Calculated properties

- MnPd3Au2Ni6 (Pmm2, orthorhombic): BEEF-vdW (remark: doubtful: it includes the strain energy of another functional's geometry) alloy formation enthalpy from the Pmm2 parent compounds MnPd5Ni6 and MnAu5Ni6 -0.199 meV per atom
- MnPd2Au3Ni6 (Pmm2, orthorhombic): r²SCAN (remark: doubtful: it includes the strain energy of another functional's geometry) alloy formation enthalpy from the Pmm2 parent compounds MnPd5Ni6 and MnAu5Ni6 -12.34 meV per atom